Simulation summary

We ran r2SCAN on CuPt (Cmmm) and found that its density of states within about 0.2 eV of the Fermi level is 0.639 states/eV per atom and its energy relative to the Pmmn structure is -6.62 meV/atom.